With DFT (PBE), we obtain for the neutral Al vacancy (V(Al)) in ordered Ga0.5Al0.5N (space group P3m1) (36-site supercell) a net μ_spin per cell of 3 μB and a largest atomic spin magnetic moment of 0.239 μB.
With DFT (PBE), we obtain for O incorporated on the As sublattice (O(As)) (next to 4 Al) in GaAlAsSb (space group P3m1) (25% O substitution) (remark: doubtful) a net μ_spin per cell of 0.325 μB and a largest atomic spin magnetic moment of 0.041 μB.
With DFT-LDA, we obtain for the neutral Al vacancy (V(Al)) in In2AlNP2 (space group P3m1) (24-site supercell) (remark: doubtful) a net μ_spin per cell of 0.001 μB and a largest atomic spin magnetic moment of 0.000 μB.
With WC, we obtain for In incorporated on the Sr sublattice (In(Sr)) in strontiofluorite (SrF2) (1 in every 8 substituted) a net μ_spin per cell of 1 μB and a largest atomic spin magnetic moment of 0.342 μB.
Calculations on Al incorporated on the Si sublattice (Al(Si)) in GeSi2O6 (space group C2) (12.5% Al substitution) with DFT (PBE) yield a net μ_spin per cell of 1 μB and a largest atomic spin magnetic moment of 0.152 μB.
Calculations on a neutral P self-interstitial (P(i)) in Ga3AlP2As2 (space group R3m) (32-site supercell) with DFT (PBE) (remark: doubtful: the moment doesn't fit the electron count, so bands are partly filled on this k-mesh) yield a net μ_spin per cell of 0.633 μB and a largest atomic spin magnetic moment of 0.146 μB.
Calculations on F incorporated on the O sublattice (F(O)) in TiO2 (space group Fd-3m) (25% F substitution) with B3LYP (remark: doubtful) yield a net μ_spin per cell of 0.111 μB and a largest atomic spin magnetic moment of 0.038 μB.
Calculations on Zr incorporated on the Lu sublattice (Zr(Lu)) in LuH3O3 (space group P63) (1 in every 4 substituted) with r2SCAN meta-GGA yield a net μ_spin per cell of 1 μB and a largest atomic spin magnetic moment of 0.056 μB.
With r2SCAN meta-GGA, we obtain for the neutral Sr vacancy (V(Sr)) in Sr2GaSbO6 (space group P4/mbm) (40-site supercell) (remark: doubtful) a net μ_spin per cell of 1.981 μB.
With DFT (PBE), we obtain for N incorporated on the O sublattice (N(O)) (next to 3 Cd and 1 Zn) in CdZn2O3 (space group P63mc) (1 in every 18 substituted) a net μ_spin per cell of 1.096 μB and a largest atomic spin magnetic moment of 0.444 μB.
With r2SCAN meta-GGA, we obtain for N substituting for O in rutile HfO2 (space group P42/mnm) (25% N) a net μ_spin per cell of 1 μB and a largest atomic spin magnetic moment of 0.290 μB.
Calculations on a neutral Cl vacancy in rhombohedral CrCl3 (space group R-3) (32-atom cell) with rev-vdW-DF2 yield a net μ_spin per cell of 25 μB and a largest atomic spin magnetic moment of 3.171 μB.
Calculations on Se incorporated on the Cl sublattice (Se(Cl)) in LaCl3 (space group P-3) (1 in every 18 substituted) with DFT (PBE) yield a net μ_spin per cell of 1 μB and a largest atomic spin magnetic moment of 0.601 μB.
Calculations on the neutral Mg vacancy (V(Mg)) (site 2 of 2) in Mg2CdZnO4 (space group Cm) (32-site supercell) with DFT (PBE) (remark: doubtful: the moment doesn't fit the electron count, so bands are partly filled on this k-mesh) yield a net μ_spin per cell of 1.663 μB and a largest atomic spin magnetic moment of 0.364 μB.
With PBE+D3, we obtain for a neutral Sn vacancy (site 1 of 2) in Sn3SiO8 (space group Cmmm) (24-atom cell) a net μ_spin per cell of 3.98 μB and a largest atomic spin magnetic moment of 0.725 μB.
Calculations on Ag incorporated on the Ti sublattice (Ag(Ti)) in TiSi2O6 (space group C2) (1 in every 4 substituted) with r2SCAN+D3(BJ)-ATM yield a net μ_spin per cell of 1 μB and a largest atomic spin magnetic moment of 0.176 μB.
Calculations on the neutral As vacancy (V(As)) (site 4 of 6) in GaB5As6 (space group Cm) (36-site supercell) with PBEsol+D3 (remark: doubtful: the moment doesn't fit the electron count, so bands are partly filled on this k-mesh) yield a net μ_spin per cell of 0.891 μB and a largest atomic spin magnetic moment of 0.088 μB.
With DFT-LDA, we obtain for a neutral Hf interstitial in HfTiS4 (space group P-3m1) (24-atom cell) (remark: doubtful) a net μ_spin per cell of 0.002 μB.
With r2SCAN+D3(BJ), we obtain for P incorporated on the O sublattice (P(O)) (next to 1 Hf and 2 Ti) in Hf3Ti3N4O6 (space group Amm2) (1 in every 18 substituted) a net μ_spin per cell of 1 μB and a largest atomic spin magnetic moment of 0.291 μB.
With r2SCAN+D3(BJ)-ATM, we obtain for Ge incorporated on the Sb sublattice (Ge(Sb)) (4-fold site) in clinocervantite (SbO2) (1 in every 12 substituted) a net μ_spin per cell of 1 μB and a largest atomic spin magnetic moment of 0.136 μB.
Calculations on C incorporated on the N sublattice (C(N)) (next to 1 In and 5 Sc) in ordered Sc0.75In0.25N (space group Cmmm) (6.25% C substitution) with HSEsol (remark: doubtful) yield a net μ_spin per cell of 0.248 μB and a largest atomic spin magnetic moment of 0.062 μB.
With DFT (PBEsol), we obtain for the neutral N vacancy (V(N)) in Mg3NF3 (space group Pm-3m) (28-site supercell) (remark: doubtful) a net μ_spin per cell of 0.500 μB and a largest atomic spin magnetic moment of 0.010 μB.
With MS2, we obtain for the neutral P vacancy (V(P)) (site 2 of 5) in Ga3Al3P5As (space group P1) (24-site supercell) (remark: doubtful) a net μ_spin per cell of 0.001 μB and a largest atomic spin magnetic moment of 0.000 μB.
Calculations on the neutral O vacancy (Vac(O)) (2-fold site) in VO2 (space group Pnma) (24-site supercell) with DFT (PBEsol) (remark: doubtful: the moment doesn't fit the electron count, so bands are partly filled on this k-mesh) yield a net μ_spin per cell of 9.777 μB and a largest atomic spin magnetic moment of 1.655 μB.